## (1 0 1) orthorhombic PdSn surface
the study of adsorption in HSE06+D4 (starting from r2SCAN's structures) results
energy of adsorption of hydrogen from D4-corrected HSE06: -0.15 eV
ΔE$_{ads}$(CO) at the HSE06-D4 level: -0.88 eV
HSE06-D4 adsorption energy of H relative to that of CO: 0.74 eV

## tetragonal TlInTe2 (I4/mcm)
r2SCAN+rVV10 results
mass per unit volume: 7.27 g/cc
signed distance to the hull of all other phases (positive above): -82 meV/atom
cohesive energy E$_{c}$: 2.98 eV per atom

## Y$_{2}$Ru$_{2}$Ga (Immm)
DFT (r2SCAN) results
magnetic moment per atom: 0.00 Bohr magnetons per atom

## Zr$_{4}$O (R-3)
r2SCAN+rVV10 results
cell volume per atom: 19.0 Å³/atom